Compound  Space group  System  Method  Remark  Result
decomposition of surface-bound CH<sub>3</sub>CH<sub>2</sub>CH<sub>2</sub>CH<sub>2</sub> to surface-bound CH<sub>3</sub>CH<sub>2</sub>CH<sub>2</sub>CH and hydrogen adatom on Ru(0001)  -  -  rev-vdW-DF2  this method missed its lab check  E<sub>a</sub> from the adsorbed reactant 0.26 eV
a-Al<sub>2</sub>O<sub>3</sub> (7.2 OH/nm²) after the reaction O-H* + Ru(tmm)(CO)<sub>3</sub> → O-Ru(CO)<sub>3</sub>(tmm·H)*  -  reaction Ru(CO)3(tmm·H)* + H2 → Ru(CO)2(tmm·H)(H2)* + CO, 1.11 nm² cell, gas at 10 Pa  transition-state theory on optB88-vdW//r2SCAN+rVV10  not checked against measurements; a higher saddle may lie on the way; a lower path may exist; one patch of a glass that a learned potential made; the ligand could probably leave far faster unaided; the precursor's own reaction is doubtful; the saddle covers only part of the step; the saddle may be that of another motion; the slab has a lower form; with estimated vibrations  log10(net TOF / s⁻¹) at 150 °C, without competing reactions -9.3; log10(net TOF / s⁻¹) at 250 °C, without competing reactions -6.4; log10(net TOF / s⁻¹) at 350 °C, without competing reactions -4.5; log10(net TOF / s⁻¹) at 450 °C, without competing reactions -3.1
dissociation of adsorbed SiHBr<sub>3</sub> into SiHBr<sub>2</sub>* and Br* on Si-terminated t-WSi<sub>2</sub>(112) (tetragonal)  -  -  r2SCAN+rVV10//rev-vdW-DF2  the same calculation in rev-vdW-DF2 missed its lab check  E<sub>a</sub> from the adsorbed reactant 0.41 eV; transition-state energy referenced to the vapour-phase reactant -0.11 eV
reaction WOF<sub>4</sub>* + Si* → WOF<sub>3</sub>* + SiF* on the W(110) surface  -  -  harmonic transition-state theory on r2SCAN+rVV10//rev-vdW-DF2  the same calculation in rev-vdW-DF2 missed its lab check on barriers  log10 of the forward rate coefficient in s⁻¹ per surface site at 200 °C, for unit coverages of the reactants 7.8; log10 of the forward rate coefficient in s⁻¹ per surface site at 300 °C, for unit coverages of the reactants 8.7; log10 of the forward rate coefficient in s⁻¹ per surface site at 400 °C, for unit coverages of the reactants 9.3; log10 of the reverse rate coefficient in s⁻¹ per surface site at 300 °C, for unit coverages of the reacting species -1.2
Ge:ZrO<sub>2</sub>, tetragonal P42/nmc, 3.12% cation-site substitution with 1.56% O-site vacancies that are not charge-compensated  -  stress-free, one quasi-random Zr31GeO63 cell  PBEsol  not checked against measurements  calculated energy gap (counting any defect levels) 2.74 eV
aqueous oxidation of the Si-H bond of Si(AsH2)(SiH3)(OH)-H (a cluster model of silicon with arsenic) by peracetic acid  -  3 further explicit waters, etchant at 1 mol/L, one-step oxidation  LC-ωPBE-D3(BJ)/SMD//B3LYP-D4  this method missed its lab check; the change with temperature is unreliable  log10 of the per-bond transition state theory rate in s⁻¹ at 80 °C in 1 M etchant -8.2
gaseous HfH3  -  name: hafnium trihydride  binary-encounter-Bethe (BEB) theory on Hartree-Fock orbitals with an ωB97M-V threshold  not checked against measurements; Hartree-Fock's electronic state may differ from DFT's  peak electron-impact total ionization cross section (TICS) 6.69 Å²; electron energy at the ionization cross section maximum 56 eV
calcium- and zirconium-codoped wurtzite Al<sub>0.75</sub>Sc<sub>0.25</sub>N, with 4.17% and 4.17% of cation sites occupied, respectively  -  stress-free, one quasi-random Al32Sc12Zr2Ca2N48 cell, single domain  r2SCAN+rVV10  not checked against measurements  elastic stiffness constant C<sub>11</sub> 298 GPa; elastic stiffness constant C<sub>12</sub> 148 GPa; elastic stiffness constant C<sub>13</sub> 129 GPa; elastic stiffness constant C<sub>33</sub> 226 GPa; elastic stiffness constant C<sub>44</sub> 96 GPa
Cu<sub>2</sub>O(100) with a bridging OH density of 5.6 nm⁻², as a model of the native oxide on Cu  -  reaction Ru(tmm)(CO)3 → Ru(tmm)(CO)2* + CO (Ru(tmm)(CO)3 = tricarbonyl(trimethylenemethane)ruthenium) at a full inhibitor layer of bis(dimethylamino)dimethylsilane (bound by SiMe2(NMe2)2 + H* → SiC4H12N* + C2H7N; 1.4 per nm²), less one molecule per cell,, 1.43 nm² cell  rev-vdW-DF2//r2SCAN+rVV10  not checked against measurements; an unconfirmed saddle  transition-state level, with the zero of energy at the separated reactants 0.75 eV; E<sub>a</sub> from the adsorbed state 1.32 eV; inhibitor-induced shift in transition-state energy (inhibited minus uninhibited surface, each at its best site) -0.17 eV
neutral Ti atom interacting with a neutral Tl atom in vacuum  -  lowest electronic state found, relative to the separate atoms  scalar-relativistic CCSD(T)  not checked against measurements; lacks spin-orbit coupling, which matters here  pair potential V(r) at r = 1.8 Å 8.393 eV; pair potential V(r) at r = 2 Å 3.546 eV; pair potential V(r) at r = 2.2 Å 1.203 eV; pair potential V(r) at r = 2.4 Å -0.073 eV
tetragonal ZrO<sub>2</sub>:Sc,Nb (P42/nmc, 6.25% Sc and 6.25% Nb relative to all cations)  -  stress-free, one quasi-random Zr28Sc2Nb2O64 cell  LDA  the same calculation in r2SCAN+rVV10 missed its lab check  mean static relative permittivity at constant strain 44.0; lowest principal clamped static permittivity ε^S 20.7; middle principal static relative permittivity at fixed strain 53.2; ε<sub>max</sub>^S (static, largest principal value) 58.0
an N dangling bond (backed by three Ga) with added H near the interface of Al2O3 on Al0.25Ga0.75N(0001)  -  1.2 Å into the Al0.25Ga0.75N from interface 2, the N face, (000-1), of Al0.25Ga0.75N against Al2O3  HISS  one site in one model; shallow levels aren't counted; a lower structure may be missing  sole stable charge state within the Al<sub>0.25</sub>Ga<sub>0.75</sub>N band gap 0.00 e
amorphous SiCN:H with a hydrogen content of 39 at.% (simulation cell Si<sub>36</sub>N<sub>22</sub>C<sub>28</sub>H<sub>54</sub>)  -  reaction Si-N + NH3 → Si-NH2 + H-N of one molecule with one Si-N bond, at one 1.72 Å bond picked as typical, with the attacked Si bonded to 2 N and 2 C, and the leaving N to 3 Si at angles of 113° and 121° to the bond  PBE0-D3(BJ) on r2SCAN+rVV10 geometries  barely checked against measurements; the glass is a bond-switching model; probably about 0.2 eV too low, to judge by coupled cluster on molecules; the attacked bond doesn't fully break; a higher saddle may lie on the way  relative TS energy ΔE<sub>TS</sub> (w.r.t. the gas-phase reactant and guest-free glass) 2.17 eV; reaction barrier measured from the molecule's most stable state beside the bond 2.58 eV
an isolated pair of neutral H and Cl atoms  -  lowest electronic state found, relative to the separate atoms  scalar-relativistic CCSD(T)  not checked against measurements  pair potential V(r) at r = 0.05 Å 3523.3 eV; pair potential V(r) at r = 0.07 Å 2260.2 eV; pair potential V(r) at r = 0.1 Å 1353.8 eV; pair potential V(r) at r = 0.125 Å 954.9 eV; pair potential V(r) at r = 0.15 Å 706.0 eV; pair potential V(r) at r = 0.2 Å 427.5 eV
reaction AlCpCl* → Al(Cp)* + Cl* on Al/Rh-terminated RhAl(110)  -  -  rev-vdW-DF2  this method missed its lab check  E<sub>a</sub> from the adsorbed reactant 0.66 eV
GaF<sub>3</sub> + BH<sub>3</sub> → GaHF<sub>2</sub> + BH<sub>2</sub>F (gas-phase ligand exchange)  -  -  PBE0-D3(BJ)//ωB97X-D3(BJ)  not checked against measurements  singlet TS enthalpy at 298 K with respect to the isolated reactants (step 2 of 2) -104.6 kJ mol⁻¹
La,Gd-codoped polar orthorhombic (Pca2_1) ZrO<sub>2</sub> with La on 6.25% and Gd on 6.25% of the cation sites and compensating vacancies on 3.12% of the O sites  -  stress-free, one quasi-random Zr28La2Gd2O62 cell, single domain, axis 1 the long one and 3 along the polarization as counted from fluorite  HSE06  not checked against measurements; the polar phase is strongly distorted; functionals disagree widely  thin-film piezoelectric coefficient d33,f along c, substrate-clamped 0.39 pm/V
amorphous In-Ga oxide (In:Ga = 1:5)  -  Ga atom (bonded to 4 O; 3.73 Å from the defect) at an O vacancy holding one H (charge +1; as H on metal; the missing O was bonded to 3 Ga; nearest metals Ga at 1.8 Å, Ga at 1.8 Å, Ga at 2.2 Å, Ga at 3.5 Å and Ga at 3.9 Å)  r2SCAN  such values missed their lab check; a learned potential made the glass  ⁷¹Ga quadrupolar coupling constant C_Q 15.1 MHz; asymmetry parameter of the nuclear quadrupole interaction 0.79
gaseous SiMe  -  -  ωB97M-V//PBE0-D3(BJ)  -  spin multiplicity 2S+1 of the electronic ground state 2
amorphous InGaO_x (In/Ga = 3/1)  -  O atom (bonded to 3 In and 1 Ga at 1.92 to 2.42 Å) (the higher in coupling of 2 such), defect-free, quenched sample 3  LAK on r2SCAN geometries  such values missed their lab check; a learned potential made the glass  ¹⁷O C_Q 4.53 MHz
gas-phase reaction [V(OH)4]2 → 2 V(OH)4  -  -  a collision-limit estimate on CCSD(T)//PBE0-D3(BJ)  not checked against measurements; a ground state's spin is unsure  upper limit of log10 k∞ (k∞ in s⁻¹) at 200 °C 8.1; upper limit of log10 k∞ (k∞ in s⁻¹) at 300 °C 10.2; upper limit of log10 k∞ (k∞ in s⁻¹) at 400 °C 11.7
TiF<sub>4</sub> on beta-Si<sub>3</sub>N<sub>4</sub> (0001) having 6.0 NH<sub>2</sub>/nm² plus 6.0 NH/nm²  -  coverage 0.67 per nm², intact  RPBE-D3//r2SCAN+rVV10  not checked against measurements  adsorption energy E<sub>ads</sub> (negative = exothermic) -1.08 eV
amorphous form of InGaZnO<sub>4</sub>  -  O atom (neighbours Zn at 2.02 Å (which has 4 O), In at 2.11 Å (5 O), In at 2.12 Å (5 O), In at 2.27 Å (5 O); 2.54 Å from the defect) at an O vacancy (charge +2; the missing O was bonded to 3 In; nearest metals In at 2.1 Å, In at 2.2 Å, In at 2.2 Å, Zn at 3.0 Å and In at 3.2 Å)  LAK ΔSCF on r2SCAN geometries  not checked against measurements; a learned potential made the glass; without the cell's charged background, about 0.2 eV higher per unit of positive charge  O 1s binding energy relative to the average for oxygen in the defect-free film 0.34 eV
substitutional Cl at the O site in orthorhombic Hf<sub>0.5</sub>Zr<sub>0.5</sub>O<sub>2</sub> between TiN(111) electrodes with an excess of 5.6 O per nm²  -  1.5 Å from the electrode's outer plane at interface 1, at a site bonded to 2 Hf + 3 Ti, 6.3×10¹³ per cm²  HSE06  one site in one model; run without spin; only its sign was checked against measurements  Δφ<sub>bn</sub> (positive if EWF rises) -0.10 eV
PbS  Fm-3m  (110) surface, 16.9 Å slab, relaxed in the 1×1 cell, cut between atomic planes 2.11 Å apart, with Pb and S outermost on both sides, for the S atom 0.13 Å below the outermost atom  r2SCAN  may depend on the slab's thickness  outward displacement from the ideal bulk position -0.21 angstrom; magnitude of the lateral shift from the unrelaxed bulk position 0.19 angstrom; Bader effective charge Q -1.00 e; closest S-Pb contact 2.69 angstrom
h-HfRuP  -  -  PBEsol  not checked against measurements; the lattice has imaginary phonons at 295 K in one or more functionals  ballistic conductance per unit area across the (0001) plane 0.755 ×10¹⁵ S/m²; ballistic conductance per unit area across the (10-10) plane 0.282 ×10¹⁵ S/m²; ballistic conductance per unit area across the (11-20) plane 0.281 ×10¹⁵ S/m²; ballistic conductance per unit area across the (10-11) plane 0.654 ×10¹⁵ S/m²; ⟨G/A⟩ in the ballistic limit, averaged over all plane normals 0.483 ×10¹⁵ S/m²
180° wall between polar domains on the (21-30) plane of wurtzite Al<sub>0.667</sub>Ga<sub>0.333</sub>N  -  an IDB* with a kink every 2½ cells, whose step moves those kinks, one random arrangement of 216 sites  r2SCAN+rVV10  not checked against measurements  domain wall energy per unit area 340 mJ/m²
a-InGaZnO (In:Ga:Zn = 1:3:2)  -  12 In atoms, defect-free, quenched sample 3  r2SCAN  such values missed their lab check, which had only other elements; a learned potential made the glass  mean absolute ¹¹⁵In quadrupolar coupling constant C_Q over all sites 176 MHz; average magnitude of C_Q(¹¹⁵In) for the 6 In atoms bonded to 5 O 195 MHz; average magnitude of C_Q(¹¹⁵In) for the 6 In atoms bonded to 6 O 158 MHz
reaction CoO(Cp)* → Co(Cp)* + O* on Co(0001)  -  -  r2SCAN+rVV10//rev-vdW-DF2  the same calculation in rev-vdW-DF2 missed its lab check; the barrier may be too low, as DFT didn't follow the whole path; the barrier may be far too high, as the path may not begin at the reactant's lowest pose  E<sub>a</sub> from the adsorbed reactant 0.82 eV
rutile TiO2 with 1 Ba for Ti and 1 O vacancy in 12 formula units  -  lowest arrangement found, stress-free, space group P1, the ideal rutile cell's axes a ≤ b  LDA  not checked against measurements; the rutile cell is probably only metastable; the rutile cell is partly reconstructed; the rutile cell can't hold a distortion that may lower it; undoped rutile TiO2 comes out much too soft; includes local shifts around the defects  average polar displacement of Ti along a 0.018 angstrom; average polar shift of Ti in the b direction 0.010 angstrom; mean polar displacement Δ_Ti along c 0.048 angstrom
clean C54-TiSi<sub>2</sub>(001)  -  Cl atom (bonded to Ti and Si of the surface) of reacted Si2Cl6 (split into Cl2Si2 (on Si and Ti), 3 × Cl (on Ti) and Cl (on Si and Ti)), coverage 0.64 per nm²  RPBE ΔSCF on r2SCAN+rVV10 geometries  not checked against measurements; the thin slab distorts; the surface is metastable, as it has a lower form; other products may be lower  Cl 2p3/2 binding energy plus the adsorbate-free surface's work function minus the 2p3/2 binding energy of Cl bonded to Si in gaseous Si<sub>2</sub>Cl<sub>6</sub> -4.33 eV
neutral Mg atom interacting with a neutral Os atom in vacuum  -  lowest electronic state found, head-on collision, by centre-of-mass energy  scalar-relativistic MP2  not checked against measurements; lacks spin-orbit coupling, which matters here  minimum interatomic separation R<sub>min</sub> in a collision at 1 eV 2.021 angstrom; minimum interatomic separation R<sub>min</sub> in a collision at 3 eV 1.843 angstrom; minimum interatomic separation R<sub>min</sub> in a collision at 10 eV 1.571 angstrom; minimum interatomic separation R<sub>min</sub> in a collision at 30 eV 1.295 angstrom; minimum interatomic separation R<sub>min</sub> in a collision at 100 eV 1.018 angstrom